Simulation summary

Within RPA@PBEsol//r2SCAN+rVV10, adsorbed SiCl₄ on hydroxylated anatase-TiO₂(001), 4.7 terminal OH/nm² (not dissociated, surface concentration 0.78E14 cm-2) (remark: not checked against measurements; the real surface's reconstruction is left out) is found to have an adsorption energy (negative if bound) of -0.54 eV.
HfF₄ on amorphous SiO₂ with 4.1 OH/nm² (not dissociated, surface concentration 0.69E14 cm-2) was studied in HSE06-D3//r2SCAN+rVV10 (remark: the same calculation in r2SCAN+rVV10 missed its lab check; one small patch, and a learned potential made the glass; the surface is metastable, as it has a lower form), where its adsorption energy (negative if bound) equals -1.49 eV.
Within r2SCAN+rVV10, H₂S adsorbed on Ru(0001)-(2×2)-O with 0.25 ML O in hcp hollows (not dissociated, surface concentration 0.99E14 cm-2) (remark: not checked against measurements) is found to have an adsorption energy (negative if bound) of -1.41 eV.
Within rev-vdW-DF2, C₂H₄ adsorbed on RhSi(011) (MnP type, b < a < c setting) with Si termination (remark: this method missed its lab check) is found to have an adsorption energy (negative if bound) of -1.03 eV and a formation energy (against CH4(g) and H2(g)) of 1.32 eV.
Within r2SCAN+rVV10, Hf(NMe2)4 adsorbed on bare β-Mo2N(001) (not dissociated, surface concentration 0.69E14 cm-2) (remark: this method missed its lab check; the surface is metastable, as it has a lower form) is found to have an adsorption energy (negative if bound) of -4.11 eV.
Within RPA@PBEsol//r2SCAN+rVV10, H₂S on amorphous Al₂O₃ with 7.2 OH/nm² (not dissociated, surface concentration 0.90E14 cm-2) (remark: not checked against measurements; one small patch, and a learned potential made the glass; the surface is metastable, as it has a lower form) is found to have an adsorption energy (negative if bound) of -0.41 eV.
HCl on NH₂/H-terminated Si(100)-(2×1), one of each per dimer, with the NH₂ groups all on one side of the dimer row (not dissociated, surface concentration 0.85E14 cm-2) was studied in RPBE-D3//r2SCAN+rVV10 (remark: not checked against measurements; at best metastable, as a reacted form is lower in r2SCAN+rVV10), where its adsorption energy (negative if bound) equals -0.23 eV.
SiCl2 adsorbed on Si-terminated CoSi2(111) precovered with 16.1 Si per nm² (1.12 nm² cell) was studied in rev-vdW-DF2 (remark: this method missed its lab check on clean surfaces), where its adsorption energy (negative if bound) equals -1.71 eV and its change in adsorption energy from the clean surface (positive if weaker) equals 0.55 eV.
Within RPBE, atomic Cl adsorbed on bare C54-TiSi2(001) (θ = 0.64 nm⁻²) (remark: not checked against measurements; the clean slab may have lower forms; the thin slab distorts; the surface is metastable, as it has a lower form; a bond of the surface opens) is found to have an adsorption energy (negative if bound) of -3.74 eV and an adsorption energy (against half a free Cl2 molecule) of -2.45 eV.
H₂O* on bixbyite In₂O₃(111) fluorinated with 3.4 bridging F per nm² (not dissociated, surface concentration 0.56E14 cm-2) was studied in ωB97M-V//r2SCAN+rVV10 (remark: not checked against measurements), where its adsorption energy (negative if bound) equals -1.16 eV.
monatomic F adsorbed on the OH- and H-covered (101̄0) face of AlN (one OH on every outermost Al, one H on every outermost N) (θ = 1.08 nm⁻²) was studied in r2SCAN+rVV10 (remark: not checked against measurements; the surface is metastable, as it has a lower form; a bond of the surface opens), where its adsorption energy (negative if bound) equals -2.20 eV and its adsorption energy (against half a free F2 molecule) equals -1.33 eV.
Within optB88-vdW//rev-vdW-DF2, Ru(chd)(CO)3 adsorbed on Ru/Si-terminated CsCl-type RuSi(110) (chd: 1,3-cyclohexadiene) (remark: the same calculation in rev-vdW-DF2 missed its lab check) is found to have an adsorption energy (negative if bound) of -0.72 eV and a formation energy (against Ru(s), CH4(g), H2O(g) and H2(g)) of 10.97 eV.
N₂O on the 2×1 reconstructed Ge(100) surface terminated by one H per dimer atom (not dissociated, surface concentration 0.78E14 cm-2) was studied in RPBE-D3//r2SCAN+rVV10 (remark: not checked against measurements), where its adsorption energy (negative if bound) equals -0.16 eV.
Within RPBE//rev-vdW-DF2, Ni/Si-terminated NiSi(111) with adsorbed SiCl₂F₂ (remark: the same calculation in rev-vdW-DF2 missed its lab check) is found to have an adsorption energy (negative if bound) of 0.18 eV and a formation energy (against HF(g), SiH4(g), HCl(g) and H2(g)) of -3.50 eV.
Within HSE06-D3//r2SCAN+rVV10, SiH₄ adsorbed on GaN(101̄0) with one NH₂ on each top Ga and one H on each top N (not dissociated, surface concentration 1.01E14 cm-2) (remark: not checked against measurements) is found to have an adsorption energy (negative if bound) of -0.34 eV.
Within RPBE-D3//r2SCAN+rVV10, 1,3-dimethylimidazol-2-ylidene adsorbed on β-Si3N4(0001) with 6.0 F and 6.0 NH per nm² (not dissociated, surface concentration 0.67E14 cm-2) (remark: not checked against measurements) is found to have an adsorption energy (negative if bound) of -0.54 eV.
atomic O adsorbed on 4H-SiC(000-1), with one H on each top C atom (θ = 1.02 nm⁻²) was studied in HSE06-D3//r2SCAN+rVV10 (remark: not checked against measurements; at best metastable, as a reacted form is lower in r2SCAN+rVV10; a bond of the surface opens), where its adsorption energy (negative if bound) equals -3.36 eV and its adsorption energy (against half a free O2 molecule) equals -0.65 eV.
TaF5 adsorbed on hydroxylated monoclinic HfO2(-111), with 2.3 terminal OH and 2.3 bridging OH per nm² (coverage 0.76 per nm², intact) was studied in ωB97M-V//r2SCAN+rVV10 (remark: not checked against measurements; partly dissociated, with a bond stretched by over 18%; distant slab atoms move, so it may depend on the cell's size; counts from the monomer, though the vapour can be largely dimers; a bond of the surface opens), where its adsorption energy (negative if bound) equals -3.68 eV.
Within CCSD(T)-corrected RPA+rSE//r2SCAN+rVV10, HCl on the diamond (100) (2×1) reconstructed surface with each dimer atom capped by one H (not dissociated, surface concentration 0.99E14 cm-2) (remark: not checked against measurements) is found to have an adsorption energy (negative if bound) of -0.14 eV.
Within optB88-vdW//rev-vdW-DF2, SiBr₂ on Si-terminated TiSi(210) (b < c < a setting) (remark: the same calculation in rev-vdW-DF2 missed its lab check) is found to have an adsorption energy (negative if bound) of -2.65 eV and a formation energy (against HBr(g), SiH4(g) and H2(g)) of -2.92 eV.
Within RPBE-D3//r2SCAN+rVV10, CF4 adsorbed on bare rutile SnO2(110) (coverage 0.78 per nm², intact) (remark: not checked against measurements; depends on the slab's thickness) is found to have an adsorption energy (negative if bound) of -0.14 eV.
Within HSE06-D3//r2SCAN+rVV10, SiH3(NMe2) adsorbed on bare monoclinic ZrO2(-111) (not dissociated, surface concentration 0.75E14 cm-2) (remark: not checked against measurements) is found to have an adsorption energy (negative if bound) of -1.89 eV.
1,2,4-triazole adsorbed on TiN(111), with a full layer of O in the places of the next N (not dissociated, surface concentration 1.08E14 cm-2) was studied in vdW-DF2 (remark: not checked against measurements; an idealized termination; a bond of the surface opens), where its adsorption energy (negative if bound) equals -1.30 eV.
H₂ adsorbed on the Cl-precovered (7.5 nm⁻²), Al/Ni-terminated NiAl(110) surface (slab area 0.94 × 10⁻¹⁴ cm² per cell) was studied in optB88-vdW//rev-vdW-DF2 (remark: the same calculation in rev-vdW-DF2 missed its lab check on clean surfaces), where its adsorption energy (negative if bound) equals -0.11 eV.
Within vdW-DF2, AlF3 adsorbed on bare Cu(111) (coverage 1.14 per nm², intact) (remark: the same calculation in r2SCAN+rVV10 missed its lab check; counts from the monomer, though the vapour can be largely dimers) is found to have an adsorption energy (negative if bound) of -0.63 eV.
C2H6 adsorbed on bare InP(110) (coverage 0.68 per nm², intact) was studied in RPBE-D3//r2SCAN+rVV10 (remark: the same calculation in r2SCAN+rVV10 missed its lab check), where its adsorption energy (negative if bound) equals -0.23 eV.
Within RPBE//rev-vdW-DF2, CH₄ adsorbed on the Si-terminated Mo₅Si₃(110) surface (remark: the same calculation in rev-vdW-DF2 missed its lab check) is found to have an adsorption energy (negative if bound) of 0.06 eV.
Within rev-vdW-DF2//r2SCAN+rVV10, H₂O on the bare NiO(100) surface (not dissociated, surface concentration 0.73E14 cm-2) (remark: not checked against measurements; no Hubbard U) is found to have an adsorption energy (negative if bound) of -0.60 eV.
Pt(MeCp)Me3 adsorbed on fluorinated wurtzite ZnO(10-10), with 11.9 F per nm² (not dissociated, surface concentration 0.75E14 cm-2) was studied in ωB97M-V//r2SCAN+rVV10 (remark: not checked against measurements; the surface is metastable, as it has a lower form; a bond of the surface opens), where its adsorption energy (negative if bound) equals -0.97 eV.
Within vdW-DF2, Ti(OMe)4 adsorbed on bare Mo(110) (not dissociated, surface concentration 0.89E14 cm-2) (remark: the same calculation in r2SCAN+rVV10 missed its lab check; counts from the monomer, though the vapour can be largely dimers) is found to have an adsorption energy (negative if bound) of -2.03 eV.
Within RPA@PBEsol//r2SCAN+rVV10, ZnEt2 adsorbed on bare cubic TaN(100), distorted (not dissociated, surface concentration 0.65E14 cm-2) (remark: not checked against measurements; the thin slab distorts; the surface is metastable, as it has a lower form) is found to have an adsorption energy (negative if bound) of -1.00 eV.
Within optB88-vdW//rev-vdW-DF2, CH3CCH adsorbed on Rh(111) (remark: the same calculation in rev-vdW-DF2 missed its lab check) is found to have an adsorption energy (negative if bound) of -2.71 eV and a formation energy (against CH4(g) and H2(g)) of 2.06 eV.